{"compound": "rutile polymorph of GeO₂", "system": "stress-free, space group P42/mnm, the ideal rutile cell's axes a ≤ b", "method": "PBEsol on r2SCAN+rVV10 geometries", "remark": "not checked against measurements", "avg. Ge Born effective charge (BEC, aa component) [e]": 4.11, "mean Born charge of germanium in the b direction [e]": 4.11, "⟨Z*_cc⟩ of Ge [e]": 4.42, "avg. O Born effective charge (BEC, aa component) [e]": -2.06, "mean Born charge of oxygen in the b direction [e]": -2.06, "⟨Z*_cc⟩ of O [e]": -2.21}